Compound, Space group, Case, Method, Remark, Result
Li2CsSbBr6, R-3, -, GGA-PBEsol, -, direction-averaged hole mass mh (harmonic mean) 2.474 mₑ; Hill-averaged shear modulus GH 6.32 GPa; VRH Young's modulus 16.25 GPa; C11 26.51 GPa; C12 8.51 GPa
Sn6STe5, C2/m, -, HSE, doubtful: it includes the strain energy of another functional's geometry, formation energy per atom -0.26 eV atom⁻¹
Co2In3, P-3m1, -, GGA-PBEsol, without LO-TO splitting, highest-frequency Γ mode without LO–TO splitting 230 1/cm
Fe6SiGe2, P-62m, -, r²SCAN, -, C13 137.8 GPa; C33 205.6 GPa; C44 91.29 GPa; max. atomic spin moment ms 2.658 μB; isotropic Poisson ratio (VRH) 0.331; polycrystalline longitudinal elastic wave velocity vl 5.844 km s⁻¹
RhKSe2, R-3m, -, vdW-DF3-opt2, -, effective mass of electrons 0.29 mₑ
La3YPSbBi2, Pm, -, r²SCAN, -, computed energy gap 0.00 eV
Sc3As2, R-3m, -, r²SCAN, -, formation energy per atom -1.18 eV atom⁻¹
delta-WN, -, ε_biax = -1% in the (10-10) plane, HSE, -, minimum optical phonon frequency ω_min at the Γ point (imaginary modes negative) 497.2 1/cm
MoNb7Al4, I4/mmm, -, SevenNet-l3i5 (machine-learned potential), doubtful: it relaxed to a cell whose proportions differ from the given one's by over 8%, formation energy per atom -0.20 eV atom⁻¹
SnSi3, Cmcm, -, PET-OMAD-S (machine-learned potential), -, cell volume per atom 23.2 Å^3/atom
TiAuAl, Cmcm, -, PET-OMat-S (machine-learned potential), -, cell volume per atom 16.5 Å^3/atom
IrNiTa10, P-1, -, PET-OMat-S (machine-learned potential), -, cell volume per atom 17.3 Å^3/atom